* Si(100)-(2×1), with one H on each dimer atom: r2SCAN+rVV10 (remark: a thin slab's edges, which may be those of its other face) valence band maximum relative to the vacuum level -5.19 eV, conduction band minimum relative to the vacuum level -3.77 eV
* free-standing monolayer 2H-WSe2: dielectric-dependent range-separated hybrid r2SCAN (remark: such values missed their lab check) valence band maximum relative to the vacuum level -5.77 eV
* α-cristobalite SiO2(101) with 4.9 OCH3 per nm²: r2SCAN+rVV10 (remark: a thin slab's edges, which may be those of its other face) valence band maximum relative to the vacuum level -6.71 eV